Computed values

MoO2Cl2 adsorbed on bare bixbyite In2O3(111), coverage 0.56 per nm², reacted: split into MoO2Cl (on In and O) and Cl (on In), 1 Mo-Cl bond opened
functional: RPBE-D3//r²SCAN+rVV10
remark: not checked against measurements; other products may be lower
reactive adsorption energy relative to the gas-phase molecule (negative = exothermic): -2.70 eV

elementary step CH3N(CH2)CH3* + * → CH3N(CH)CH3* + H* on Ru(0001)
functional: RPBE//rev-vdW-DF2
remark: not checked against measurements
reaction energy for separately adsorbed reactants and products: -0.22 eV

CH2N(C)CH2 adsorbed on Ni-terminated δ-Ni2Si(100) (axes b < a < c)
functional: r²SCAN+rVV10//rev-vdW-DF2
remark: the same calculation in rev-vdW-DF2 missed its lab check
formation energy E_f with respect to gaseous CH4, NH3 and H2: 4.91 eV

Ca3Ir4Si4 (I-43m, no. 217), structure optimized with r2SCAN
functional: LAK
average carrier speed at the Fermi level: 3.27 ×10⁵ m/s

low-density amorphous InGaZnO4 (5.24 g/cm³), O atom (bonded to 1 In, 1 Ga and 1 Zn; to 1 In, 1 Ga and 2 Zn without the defect; 1.85 Å from the defect) at an O vacancy (charge +2; the missing O was bonded to 1 In and 3 Zn; nearest metals In at 2.2 Å, Zn at 2.3 Å, Zn at 2.4 Å, Zn at 2.5 Å and Ga at 3.6 Å)
functional: r²SCAN
remark: not checked against measurements; a learned potential made the glass; includes a lasting rearrangement of the glass; without the cell's charged background, about 0.2 eV higher per unit of positive charge; with the core hole its sign may differ
O 1s binding energy shift without final-state effects, relative to the O average in the defect-free film: 0.46 eV
O 1s binding energy shift in the initial-state approximation, relative to the same atom without the defect: 0.32 eV

4H-SiC(0001), with one OH on each top Si atom, ordered monolayer of the aminosilane C22H49NSi (O-H* + R-SiMe2(NMe2) → O-SiMe2R* + HNMe2, R = octadecyl), 3.05 molecules/nm², 1 per cell
functional: rev-vdW-DF2
remark: not checked against measurements; on the hexagonally stacked one of this polytype's two terraces
monolayer formation energy per molecule from the uncoated substrate and the vapor (negative values favorable): -1.36 eV
monolayer formation energy per unit area from the uncoated surface and the gas (negative if favourable): -4.2 eV/nm²

the first transition state in the aqueous cleavage of the Si-Si bond of SiH2(SiH3)-SiH3 (a cluster model of silicon) by NH3, 3 further explicit waters, etchant at 1 mol/L, direct path with no adduct; at this point: Si-N forms and Si-Si breaks
functional: ωB97M-V/SMD//B3LYP-D4
Si–Si(leaving group) Wiberg bond index: 0.23
partial charge on the central Si from IAO population analysis: 0.66 e
IAO atomic charge on the departing Si atom: -0.21 e
Wiberg index of the developing Si···N bond: 0.64

the gas-phase dissociative ionization e⁻ + SiCl2(thf) → SiCl(thf) + Cl⁺ + 2 e⁻, thf: tetrahydrofuran
functional: B2GP-PLYP-D3(BJ)//ωB97X-D3(BJ)
remark: not checked against measurements
reaction threshold energy from thermochemistry at 0 K: 17.29 eV